Q: What does r2SCAN meta-GGA give for the 193Ir Mössbauer spectrum of Ti4IrS8 (C2/m)?
A: The Ir quadrupole splitting is -0.64 mm/s, the Vzz(Ir) is -3.64 ×10²¹ V/m² and the quadrupole asymmetry parameter for iridium is 0.95.

Q: What does r2SCAN meta-GGA give for Ir-193 Moessbauer spectrometry of Sr2Rh3Ir2B4 (Fmmm)?
A: The Ir quadrupole splitting is 4.96 mm/s, the Vzz(Ir) is 32.0 ×10²¹ V/m² and the quadrupole asymmetry parameter for iridium is 0.18.

Q: What does r2SCAN meta-GGA give for Ir-193 Moessbauer spectrometry of MgIr4Zn8 (I4/mmm)?
A: The Ir quadrupole splitting is -4.79 mm/s, the Vzz(Ir) is -30.8 ×10²¹ V/m² and the quadrupole asymmetry parameter for iridium is 0.22.

Task: estimate the r2SCAN meta-GGA result for Ir-193 Moessbauer spectrometry of Ca6IrPt (P-31c).
Answer: Ir quadrupole splitting 0.38 mm/s, Vzz(Ir) 2.48 ×10²¹ V/m² and quadrupole asymmetry parameter for iridium 0.00